DFT results

| compound | space group | theory | remark | result |
|---|---|---|---|---|
| alpha-gallium germanium telluride | - | ensemble Monte Carlo (on r²SCAN's valleys corrected by HSE06) | - | fall of the electrons' velocity between the field of its maximum and twice that field 13 %; maximum drift velocity of electrons 0.56 10⁷ cm/s; field at which electrons reach 90% of their maximum velocity 20 kV/cm; electron mobility along the field by Monte Carlo 390 cm²/(V s); mean energy of electrons at 20 kV/cm 0.088 eV; mean velocity of electrons over their first 50 nm at 20 kV/cm 0.51 10⁷ cm/s |
| GaNaSe₄Zn₂ | #121 | ensemble Monte Carlo (on r²SCAN's valleys corrected by HSE06) | - | fall of the electrons' velocity between the field of its maximum and twice that field 30 %; maximum drift velocity of electrons 1.62 10⁷ cm/s; field at which electrons reach 90% of their maximum velocity 33 kV/cm; electron mobility along the field by Monte Carlo 530 cm²/(V s); field at the electrons' peak velocity 43 kV/cm; mean energy of electrons at 100 kV/cm 0.859 eV |
| Mg₂P₂Zn | #156 | ensemble Monte Carlo (on r²SCAN's valleys corrected by HSE06) | with couplings borrowed from higher states | fall of the electrons' velocity between the field of its maximum and twice that field 20 %; maximum drift velocity of electrons 1.193 10⁷ cm/s; field at which electrons reach 90% of their maximum velocity 91 kV/cm; electron mobility along the field by Monte Carlo 200 cm²/(V s); field at the electrons' peak velocity 140 kV/cm; mean energy of electrons at 100 kV/cm 0.112 eV |
| AgZn2GaS4 | I-42m | ensemble Monte Carlo (on r²SCAN's valleys corrected by HSE06) | - | fall of the electrons' velocity between the field of its maximum and twice that field 35 %; maximum drift velocity of electrons 1.90 10⁷ cm/s; field at which electrons reach 90% of their maximum velocity 47 kV/cm; electron mobility along the field by Monte Carlo 570 cm²/(V s); field at the electrons' peak velocity 62 kV/cm; mean energy of electrons at 20 kV/cm 0.052 eV |
| AgAl₃As₂Te₂ | #115 | ensemble Monte Carlo (on r²SCAN's valleys corrected by HSE06) | - | fall of the electrons' velocity between the field of its maximum and twice that field 15 %; maximum drift velocity of electrons 1.25 10⁷ cm/s; field at which electrons reach 90% of their maximum velocity 45 kV/cm; electron mobility along the field by Monte Carlo 390 cm²/(V s); mean energy of electrons at 100 kV/cm 0.261 eV; mean velocity of electrons over their first 50 nm at 100 kV/cm 1.61 10⁷ cm/s |
| CaCdSe₂ | #115 | ensemble Monte Carlo (on r²SCAN's valleys corrected by HSE06) | - | fall of the electrons' velocity between the field of its maximum and twice that field 30 %; maximum drift velocity of electrons 1.40 10⁷ cm/s; field at which electrons reach 90% of their maximum velocity 53 kV/cm; electron mobility along the field by Monte Carlo 260 cm²/(V s); field at the electrons' peak velocity 67 kV/cm; mean energy of electrons at 100 kV/cm 0.818 eV |
| NaAlS2 | I-42d | ensemble Monte Carlo (on r²SCAN's valleys corrected by HSE06) | - | fall of the electrons' velocity between the field of its maximum and twice that field 23 %; maximum drift velocity of electrons 1.51 10⁷ cm/s; field at which electrons reach 90% of their maximum velocity 170 kV/cm; electron mobility along the field by Monte Carlo 120 cm²/(V s); field at the electrons' peak velocity 230 kV/cm; mean energy of electrons at 100 kV/cm 0.062 eV |
| indium niobate (InNbO₄) | #13 | ensemble Monte Carlo (on r²SCAN's valleys corrected by HSE06) | with couplings borrowed from higher states | fall of the electrons' velocity between the field of its maximum and twice that field 9 %; maximum drift velocity of electrons 0.63 10⁷ cm/s; field at which electrons reach 90% of their maximum velocity 410 kV/cm; electron mobility along the field by Monte Carlo 32 cm²/(V s); mean energy of electrons at 300 kV/cm 0.065 eV; mean velocity of electrons over their first 50 nm at 300 kV/cm 0.50 10⁷ cm/s |
| As₂Ba₂Zn | #72 | ensemble Monte Carlo (on r²SCAN's valleys corrected by HSE06) | - | fall of the electrons' velocity between the field of its maximum and twice that field 23 %; maximum drift velocity of electrons 0.46 10⁷ cm/s; field at which electrons reach 90% of their maximum velocity 100 kV/cm; electron mobility along the field by Monte Carlo 48 cm²/(V s); field at the electrons' peak velocity 150 kV/cm; mean energy of electrons at 100 kV/cm 0.106 eV |
| ordered Mg₀.₂₅Zn₀.₇₅Se | #121 | ensemble Monte Carlo (on r²SCAN's valleys corrected by HSE06) | - | fall of the electrons' velocity between the field of its maximum and twice that field 31 %; maximum drift velocity of electrons 1.80 10⁷ cm/s; field at which electrons reach 90% of their maximum velocity 32 kV/cm; electron mobility along the field by Monte Carlo 640 cm²/(V s); field at the electrons' peak velocity 41 kV/cm; mean energy of electrons at 20 kV/cm 0.064 eV |
| chalcopyrite LiInSe2 | I-42d | ensemble Monte Carlo (on r²SCAN's valleys corrected by HSE06) | - | fall of the electrons' velocity between the field of its maximum and twice that field 31 %; maximum drift velocity of electrons 1.38 10⁷ cm/s; field at which electrons reach 90% of their maximum velocity 56 kV/cm; electron mobility along the field by Monte Carlo 300 cm²/(V s); field at the electrons' peak velocity 76 kV/cm; mean energy of electrons at 100 kV/cm 0.400 eV |
| BaYCuSe3 | Cmcm | ensemble Monte Carlo (on r²SCAN's valleys corrected by HSE06) | - | fall of the electrons' velocity between the field of its maximum and twice that field 28 %; maximum drift velocity of electrons 0.94 10⁷ cm/s; field at which electrons reach 90% of their maximum velocity 94 kV/cm; electron mobility along the field by Monte Carlo 89 cm²/(V s); field at the electrons' peak velocity 120 kV/cm; mean energy of electrons at 20 kV/cm 0.041 eV |
| CdSSe₄Zn₄ | #44 | ensemble Monte Carlo (on r²SCAN's valleys corrected by HSE06) | - | fall of the electrons' velocity between the field of its maximum and twice that field 35 %; maximum drift velocity of electrons 1.90 10⁷ cm/s; field at which electrons reach 90% of their maximum velocity 27 kV/cm; electron mobility along the field by Monte Carlo 790 cm²/(V s); field at the electrons' peak velocity 34 kV/cm; mean energy of electrons at 100 kV/cm 1.235 eV |
| Ag₂GeS₂Se | #36 | ensemble Monte Carlo (on r²SCAN's valleys corrected by HSE06) | - | fall of the electrons' velocity between the field of its maximum and twice that field 28 %; maximum drift velocity of electrons 1.54 10⁷ cm/s; field at which electrons reach 90% of their maximum velocity 19 kV/cm; electron mobility along the field by Monte Carlo 1000 cm²/(V s); field at the electrons' peak velocity 28 kV/cm; mean energy of electrons at 100 kV/cm 0.562 eV |
| Ca₂CdP₂ | #36 | ensemble Monte Carlo (on r²SCAN's valleys corrected by HSE06) | - | fall of the electrons' velocity between the field of its maximum and twice that field 12 %; maximum drift velocity of electrons 1.11 10⁷ cm/s; field at which electrons reach 90% of their maximum velocity 64 kV/cm; electron mobility along the field by Monte Carlo 270 cm²/(V s); mean energy of electrons at 100 kV/cm 0.111 eV; mean velocity of electrons over their first 50 nm at 100 kV/cm 1.10 10⁷ cm/s |
| Ag₂Ga₂Se₃Te | #5 | ensemble Monte Carlo (on r²SCAN's valleys corrected by HSE06) | - | fall of the electrons' velocity between the field of its maximum and twice that field 34 %; maximum drift velocity of electrons 1.79 10⁷ cm/s; field at which electrons reach 90% of their maximum velocity 11 kV/cm; electron mobility along the field by Monte Carlo 1700 cm²/(V s); field at the electrons' peak velocity 15 kV/cm; mean energy of electrons at 100 kV/cm 0.923 eV |
| MgCd2Te3 | Cc | ensemble Monte Carlo (on r²SCAN's valleys corrected by HSE06) | - | fall of the electrons' velocity between the field of its maximum and twice that field 33 %; maximum drift velocity of electrons 1.44 10⁷ cm/s; field at which electrons reach 90% of their maximum velocity 18 kV/cm; electron mobility along the field by Monte Carlo 760 cm²/(V s); mean energy of electrons at 100 kV/cm 0.918 eV; mean velocity of electrons over their first 50 nm at 100 kV/cm 3.27 10⁷ cm/s |
| AgGaMg₂S₄ | #121 | ensemble Monte Carlo (on r²SCAN's valleys corrected by HSE06) | - | fall of the electrons' velocity between the field of its maximum and twice that field 34 %; maximum drift velocity of electrons 1.81 10⁷ cm/s; field at which electrons reach 90% of their maximum velocity 79 kV/cm; electron mobility along the field by Monte Carlo 380 cm²/(V s); field at the electrons' peak velocity 110 kV/cm; mean energy of electrons at 100 kV/cm 0.263 eV |
| CsKSe₃ | #36 | ensemble Monte Carlo (on r²SCAN's valleys corrected by HSE06) | - | fall of the electrons' velocity between the field of its maximum and twice that field 12 %; maximum drift velocity of electrons 0.65 10⁷ cm/s; field at which electrons reach 90% of their maximum velocity 120 kV/cm; electron mobility along the field by Monte Carlo 66 cm²/(V s); mean energy of electrons at 100 kV/cm 0.078 eV; mean velocity of electrons over their first 50 nm at 100 kV/cm 0.52 10⁷ cm/s |
| CaCd2As2 | P-3m1 | ensemble Monte Carlo (on r²SCAN's valleys corrected by HSE06) | - | fall of the electrons' velocity between the field of its maximum and twice that field 24 %; maximum drift velocity of electrons 2.04 10⁷ cm/s; field at which electrons reach 90% of their maximum velocity 9.9 kV/cm; electron mobility along the field by Monte Carlo 2700 cm²/(V s); field at the electrons' peak velocity 14 kV/cm; mean energy of electrons at 100 kV/cm 0.863 eV |
| AlGa₂N₃ | #44 | ensemble Monte Carlo (on r²SCAN's valleys corrected by HSE06) | - | fall of the electrons' velocity between the field of its maximum and twice that field 20 %; maximum drift velocity of electrons 2.69 10⁷ cm/s; field at which electrons reach 90% of their maximum velocity 140 kV/cm; electron mobility along the field by Monte Carlo 1500 cm²/(V s); mean energy of electrons at 300 kV/cm 0.637 eV; mean velocity of electrons over their first 50 nm at 300 kV/cm 3.13 10⁷ cm/s |
| Be₂GeP₄Si | #82 | ensemble Monte Carlo (on r²SCAN's valleys corrected by HSE06) | - | fall of the electrons' velocity between the field of its maximum and twice that field 7 %; maximum drift velocity of electrons 1.198 10⁷ cm/s; field at which electrons reach 90% of their maximum velocity 28 kV/cm; electron mobility along the field by Monte Carlo 1100 cm²/(V s); mean energy of electrons at 100 kV/cm 0.287 eV; mean velocity of electrons over their first 50 nm at 100 kV/cm 1.47 10⁷ cm/s |
| cubic BAs | F-43m | ensemble Monte Carlo (on r²SCAN's valleys corrected by HSE06) | with couplings borrowed from higher states | fall of the electrons' velocity between the field of its maximum and twice that field 4 %; maximum drift velocity of electrons 1.02 10⁷ cm/s; field at which electrons reach 90% of their maximum velocity 33 kV/cm; electron mobility along the field by Monte Carlo 1000 cm²/(V s); mean energy of electrons at 100 kV/cm 0.313 eV; mean velocity of electrons over their first 50 nm at 100 kV/cm 1.43 10⁷ cm/s |
| BaMgO₈Si₂Sr₂ | #164 | ensemble Monte Carlo (on r²SCAN's valleys corrected by HSE06) | - | fall of the electrons' velocity between the field of its maximum and twice that field 38 %; maximum drift velocity of electrons 1.50 10⁷ cm/s; field at which electrons reach 90% of their maximum velocity 450 kV/cm; electron mobility along the field by Monte Carlo 52 cm²/(V s); field at the electrons' peak velocity 590 kV/cm; mean energy of electrons at 300 kV/cm 0.068 eV |